DFT results

compound & system & method & remark & result \\
\hline
a-InGaZnO4 obtained at a quenching rate of 3 K ps⁻¹ & Ga atom (bonded to 4 O; 2.97 Å from the defect) at an O vacancy holding one H (charge +1; as H on metal; the missing O was bonded to 2 In and 1 Zn; nearest metals Zn at 2.1 Å, In at 2.1 Å, In at 2.1 Å, Ga at 3.0 Å and Zn at 3.5 Å) & r2SCAN & not checked against measurements; a learned potential made the glass; without the cell's charged background, about 0.2 eV higher per unit of positive charge; with the core hole its sign may differ & initial-state Ga 1s core-level binding energy shift relative to the Ga average in the defect-free film 0.47 eV; Ga 1s BE shift (initial state only, same atom, defective minus pristine) 0.26 eV \\
a vacancy of Mo beside a vacancy of S in free-standing monolayer 2H-MoS2 & - & r2SCAN+rVV10 & such values missed their lab check & E(2-/-) - E_VBM 2.06 eV; E_CBM - E(2-/-) -0.29 eV; vacuum-referenced (-1/-2) charge transition level -4.10 eV \\
bare monoclinic HfO2(001) substrate & ordered monolayer of the sulfonic acid C12H26O3S (R-SO3H → RSO3* + H*, R = dodecyl, H* on a surface anion), 2.53 molecules/nm², 2 per cell & r2SCAN+rVV10 on rev-vdW-DF2 geometries & this kind of calculation missed its lab check; such changes were mostly too negative; includes a rearrangement of the surface & vacuum level shift ΔE_vac on coating, excluding band bending -1.32 eV \\
surface reaction Co(CH3CH(CH2)NC(CH3)NCH(CH3)CH3)_ads → Co_ads + CH3CH(CH2)NC(CH3)NCH(CH3)CH3_ads on Co/Si-terminated CoSi(100) & - & harmonic transition-state theory on r2SCAN+rVV10//rev-vdW-DF2 & the same calculation in rev-vdW-DF2 missed its lab check on barriers; the energy of spin polarization is rev-vdW-DF2's; DFT didn't follow the whole path; the slab's lower magnetic state isn't used & log10 of the rate constant of the forward reaction in s⁻¹ at 200 °C 0.4; log10 of the rate constant of the forward reaction in s⁻¹ at 300 °C 2.5; log10 of the rate constant of the forward reaction in s⁻¹ at 400 °C 4.0; log₁₀(k_−1/s⁻¹), reverse step, per site with θ = 1 for each reacting adsorbate, T = 300 °C 7.6 \\